Computed values

ZrPd2Sb [P63/mmc], (10-10) surface, 3.8 Å film | DFT-r2SCAN | surface energy 1.7 J/m2
Pb4CaS5 [Immm, #71] | DFT-PBEsol | bulk modulus 60 GPa
Bi2Mg3, (0001)-oriented slab, thickness ≈ 14 Å | HSE12s | theoretical smallest direct gap 0.697 eV
(100)-oriented SnAg3 surface [Imm2, #44], film thickness 6.3 Å | DFT-r2SCAN | surface energy 0.6 J/m2
CrIn2Se4 [Imma], neutral In-on-Cr antisite, 28-atom cell | HSE12s | net spin moment of the cell 11.99 μB | largest spin moment on one atom 3.692 μB
Tl2CO3 [C2/m, #12], Va_O^× (site 2 of 2), 36-atom simulation cell | WC | theoretical widest gap near the Fermi level 1.423 eV | theoretical gap between filled and empty levels 1.423 eV
AlMn2Si [I4/mmm, #139] | DFT-r2SCAN | net magnetic moment 1.2 μB/atom
CuNiScMg [F-43m, #216] | PET-OMat-S (machine-learned potential) | bulk modulus 90 GPa
BaAu2GaGe [P4/nmm] | r2SCAN+SOC | volume 23 Å³/atom
AgRh2Zr2 [P4/mbm, #127] | WC (remark: doubtful) | density of states within about 0.2 eV of the Fermi level 0.807 states/eV per atom
GaInCa3 [Cmcm, #63] | DFT-r2SCAN | formation energy -0.4 eV/atom
Tl2NaKBr4 [P2/m, #10], Cd_Tl (site 1 of 2), 1 out of 8 | TASK | net spin moment of the cell 0.990 μB | largest spin moment on one atom 0.377 μB